Calculated properties

formula, symmetry, system, method, result, measured
LaIrGa2, Cmcm, -, r2SCAN, net spin moment 0.00 μB per atom, -
TiOs3SiB, "P-62m, No. 189", -, r2SCAN, ΔHf -0.50 eV atom⁻¹, -
cesium vanadium bromide Cs3V2Br7, "Cmmm, No. 65", -, r2SCAN+U, calculated smallest direct gap 3.17 eV, -
BeSO4, Cc, -, PBE, net spin moment 0.00 μB per atom, -
Zr2NH, "P3m1, No. 156", -, r2SCAN, ΔHf -1.29 eV atom⁻¹, -
FeBe4Zn, F-43m, -, r2SCAN, volume 9.2 Å^3/atom, -
Gd3V2B10, P6/mmm, -, PBE, maximum on-site magnetic moment 6.90 Bohr magnetons; saturation magnetic polarisation Js 0.00 T; abs(P(EF)) 0.0 %; magnetic energy difference ΔE = E_other − EFM (lowest-energy other order) -3 meV per magnetic atom, -
lanthanum lutetium gallium oxide La2LuGaO6, "P21/c, No. 14", -, PBE, ΔHf -3.03 eV atom⁻¹, -
hexagonal delafossite silver iron oxide, -, -, r2SCAN+U, maximum on-site magnetic moment 4.02 Bohr magnetons, -
W2CuAl2 intermetallic, "I4/mmm, No. 139", -, r2SCAN, density ρ 10.97 g cm⁻³; energy above the lowest-energy combination of other phases 89 meV/atom; cohesion energy 5.47 eV atom⁻¹; density of states at the Fermi energy 0.41 per eV per atom, -
scandium manganese cobalt silicide ScMnCo2Si2, "Pmn21, No. 31", -, r2SCAN, net spin moment 0.68 μB per atom, -
Ta2Os2Ga, R-3m, -, r2SCAN, ΔHf -0.33 eV atom⁻¹, -
Sr2TiVO6, Fm-3m, "double counting: following, kelvin: 600", PBEsol+DMFT at 600 K, magnetic-ion share of the DMFT DOS at the gap edge where that share is smaller (0 if gapless or if a wide band sets the gap) 0.0 %, -
RbMn4AsSe3, "Amm2, No. 38", -, r2SCAN+rVV10, volume 27.4 Å^3/atom, -
strontium palladium hydride Sr2PdH4, "Cmc21, No. 36", -, r2SCAN, ΔHf -0.54 eV atom⁻¹, -
thorium iridium carbide ThIr2C, "P6222, No. 180", -, r2SCAN, bulk modulus B0 188 GPa, -
rhodium(III) oxide hydroxide, "Pmn21, No. 31", -, PBE+D3, volume 8.3 Å^3/atom, -
calcium perchlorate, "C2/m, No. 12", -, r2SCAN, calculated energy band gap 6.56 eV, -
LaMg2Ni9, R-3m, -, PBEsol, volume 13.2 Å^3/atom, -
lithium titanosilicate, "C2/c, No. 15", -, r2SCAN, net spin moment 0.00 μB per atom, -
PCl5, P-43m, compare: elements, RPBE, volume calculated with the RPBE functional 34.19 Å^3/atom; RPBE enthalpy of formation ΔHf at 0 K -0.574 eV atom⁻¹, PCl5 (P4/n): formation enthalpy = -443.5 kJ/mol (298 K)
La2FeO2Cl4, "P-4m2, No. 115", -, r2SCAN+rVV10, volume 20.7 Å^3/atom, -
PtSnBr6Cl2, "P1, No. 1", -, vdW-DF-cx, net spin moment 0.00 μB per atom, -
CsAcMgTe3, Cmcm, -, r2SCAN, volume 43.3 Å^3/atom, -